Simulation summary

CoIn3 in P42/mnm | DFT-LDA (remark: doubtful: it includes the strain energy of another functional's geometry) | formation enthalpy -0.03 eV/atom
Sr2HfSe4 in P21/m | GGA-PBEsol | formation enthalpy -1.63 eV/atom
TaTe3 in P21/m | optB86b-vdW (remark: doubtful: it includes the strain energy of another functional's geometry) | formation enthalpy -0.28 eV/atom
HfSnSSe3 in Pm, sheet, 1 layer | MS-B86bl (remark: doubtful: it includes the strain energy of another functional's geometry) | formation enthalpy -0.82 eV/atom
Rb4SSe in R-3m | PBEsol+D3(BJ) (remark: doubtful: it includes the strain energy of another functional's geometry) | formation enthalpy -1.12 eV/atom
CdTe (cadmium telluride) in Pbca | rVV10 (remark: doubtful: it includes the strain energy of another functional's geometry) | formation enthalpy -0.32 eV/atom [observed: CdTe (zincblende, F-43m): formation enthalpy = -100 kJ/mol]
LaAuGe in P-6m2 | HSE (remark: doubtful: it includes the strain energy of another functional's geometry) | formation enthalpy -0.93 eV/atom
Hf3TaSiC in Aem2 | optB86b-vdW (remark: doubtful: it includes the strain energy of another functional's geometry) | formation enthalpy -0.44 eV/atom
V3Rh2Pt in P4/mmm | GGA-PBEsol | formation enthalpy -0.44 eV/atom
Na2H4BO4Cl in P4/nmm | HSE | formation enthalpy -1.67 eV/atom
YSc2S3 in P-3m1 | SOGGA (remark: doubtful: it includes the strain energy of another functional's geometry) | formation enthalpy -2.01 eV/atom
HfNb2Si2 in P4/mbm | r²SCAN+SOC | formation enthalpy -0.81 eV/atom
Cr2Pd5Pt in I4/mmm | r²SCAN-L (remark: not the ground state; doubtful: it includes the strain energy of another functional's geometry) | formation enthalpy -0.08 eV/atom
Nb2MoSi2 in P4/mbm | GGA-PBEsol | formation enthalpy -0.62 eV/atom
TaNbWSi6 in Fmm2 | r²SCAN+D3(BJ)-ATM | formation enthalpy -0.42 eV/atom
ScIn3S6 in P21/m | vdW-DF2 (remark: doubtful: it includes the strain energy of another functional's geometry) | formation enthalpy -0.86 eV/atom